Computed values

With r2SCAN+rVV10 on rev-vdW-DF2 geometries, we obtain for an ordered monolayer of the alcohol C12H26O (R-OH → RO* + H*, R = dodecyl, H* on a surface anion) on unpassivated (10-10) face of wurtzite ZnO (areal density 4.47 nm⁻², 3-molecule supercell) (remark: this kind of calculation missed its lab check; such changes were mostly too negative; protons moved, so the layer isn't quite the equation's product) a change in work function after coating, taken as the vacuum-level step with band bending neglected of -0.90 eV.

With rev-vdW-DF2, we obtain for an ordered monolayer of the carboxylic acid C3H6O2 (R-COOH → RCOO* + ½ H2, R = ethyl) on pristine Pt(111) (areal density 5 nm⁻², 1-molecule supercell) (remark: this kind of calculation missed its lab check; such changes were mostly too negative) a coating-induced work function change of -2.17 eV.

With rev-vdW-DF2, we obtain for an ordered monolayer of the phosphonic acid C6H2F5O3P (R-PO(OH)2 → RPO3H* + H*, R = pentafluorophenyl, H* on a surface anion) on Al2O3(0001) (α phase, clean surface) (areal density 2.04 nm⁻², 2-molecule supercell) (remark: this kind of calculation missed its lab check; such changes were mostly too negative; protons moved, so the layer isn't quite the equation's product; includes a rearrangement of the surface) a change in work function after coating, taken as the vacuum-level step with band bending neglected of 1.07 eV.

With rev-vdW-DF2, we obtain for an ordered monolayer of the amine C10H6F17N (R-NH2 → RNH2*, R = 1H,1H,2H,2H-perfluorodecyl) on pristine Ru(0001) (areal density 3.17 nm⁻², 2-molecule supercell) (remark: this kind of calculation missed its lab check; such changes were mostly too negative) a coating-induced work function change of -1.43 eV.

Calculations on an ordered monolayer of the phosphonic acid C18H39O3P (R-PO(OH)2 → RPO3H* + ½ H2, R = octadecyl) on bare WC(0001), ending in W (3.9 molecules per nm², 2 per cell) with rev-vdW-DF2 (remark: this kind of calculation missed its lab check; such changes were mostly too negative) yield a coating-induced work function change of -2.82 eV.

With rev-vdW-DF2, we obtain for an ordered monolayer of the thiol C11H22S (R-SH → RS* + ½ H2, R = undec-10-enyl) on pristine Ir(111) (areal density 3.93 nm⁻², 1-molecule supercell) (remark: this kind of calculation missed its lab check; such changes were mostly too negative) a coating-induced work function change of -1.70 eV.

With optB88-vdW on rev-vdW-DF2 geometries, we obtain for an ordered monolayer of the thiol C12H26S (R-SH → RS* + ½ H2, R = dodecyl) on pristine Pd(111) (areal density 3.81 nm⁻², 1-molecule supercell) (remark: this kind of calculation missed its lab check; r2SCAN+rVV10's magnetism here may be an artefact; such changes were mostly too negative; noisy by about 0.05 eV) a coating-induced work function change of -1.57 eV.

Calculations on an ordered monolayer of the phosphonic acid C12H24F3O3P (R-PO(OH)2 → RPO3H* + ½ H2, R = 12,12,12-trifluorododecyl) on clean TiN(100) surface (areal density 3.74 nm⁻², 1-molecule supercell) with rev-vdW-DF2 (remark: this kind of calculation missed its lab check; such changes were mostly too negative) yield a coating-induced work function change of 1.21 eV.